Calculated properties

[DFT (r2SCAN)] Al3Ni2 (P-3m1), freestanding [0001]-oriented nanowire, 1.06 nm in diameter,, 32 atoms per repeat, as Al19Ni13: average bond length change upon relaxation from the ideal cut = -1.1 %, largest center-to-center distance between atoms across the nanowire = 9.0 Å
[DFT (r2SCAN)] TaP (I4_1md), freestanding [100]-oriented nanowire, 2.05 nm in diameter,, 70 atoms per repeat, as Ta35P35 (remark: partly reconstructed from the ideal cut; magnetic here, unlike the bulk, perhaps spuriously): average bond length change upon relaxation from the ideal cut = -0.3 %, largest center-to-center distance between atoms across the nanowire = 19.4 Å
[DFT (r2SCAN)] NbP (I41md), free-standing 1.71 nm diameter [100] nanowire, 48 atoms per repeat, as Nb24P24 (remark: magnetic here, unlike the bulk, perhaps spuriously): average bond length change upon relaxation from the ideal cut = -0.7 %, largest center-to-center distance between atoms across the nanowire = 16.5 Å
[DFT (r2SCAN)] TiSi (Pnma), freestanding [010]-oriented nanowire, 1.36 nm in diameter,, 36 atoms per repeat, as Ti18Si18 (remark: magnetic here, unlike the bulk, perhaps spuriously): average bond length change upon relaxation from the ideal cut = -0.1 %, largest center-to-center distance between atoms across the nanowire = 13.4 Å
[DFT (r2SCAN)] MoP (P-6m2), freestanding [0001]-oriented nanowire, 2.05 nm in diameter,, 73 atoms per repeat, as Mo37P36 (remark: magnetic here, unlike the bulk, perhaps spuriously): average bond length change upon relaxation from the ideal cut = -0.7 %, largest center-to-center distance between atoms across the nanowire = 19.4 Å
[DFT (r2SCAN)] TiSi2 (Fddd), freestanding [001]-oriented nanowire, 1.28 nm in diameter,, with a the shortest axis and c the longest, 78 atoms per repeat, as Ti26Si52 (remark: partly reconstructed from the ideal cut; magnetic here, unlike the bulk, perhaps spuriously): average bond length change upon relaxation from the ideal cut = -0.1 %, largest center-to-center distance between atoms across the nanowire = 12.4 Å
[DFT (r2SCAN)] Ti (P6_3/mmc), freestanding [2-1-10]-oriented nanowire, 0.47 nm in diameter,, 3 atoms per repeat (remark: magnetic here, unlike the bulk, perhaps spuriously): average bond length change upon relaxation from the ideal cut = -4.9 %, largest center-to-center distance between atoms across the nanowire = 2.3 Å